Calculated properties

compound, space group, theory, density of states within about 0.2 eV of the Fermi level [states/eV per atom]
hexagonal CuInSn, P63mc, r²SCAN+rVV10, 0.399